- amorphous Fe0.76Hf0.16Cr0.08 alloy: r2SCAN (remark: a learned potential made the glass) density 9.22 g/cm^3
- a-Si0.47Mg0.31Y0.22O1.58: HSE06 (remark: a learned potential made the glass) calculated bandgap energy with band tails included 5.622 eV
- a-In0.46Sn0.27Ga0.14Zn0.13O1.57: r2SCAN (remark: a learned potential made the glass) total dielectric constant (electronic + ionic) 14.842
- a-HfMgOxNy (Hf:Mg = 84:16, O:N = 79:21): r2SCAN+rVV10 (remark: a learned potential made the glass) ⟨Z*⟩ of Hf 4.84 e, ⟨Z*⟩ of Mg 2.17 e, ⟨Z*⟩ of N -3.10 e, ⟨Z*⟩ of O -2.53 e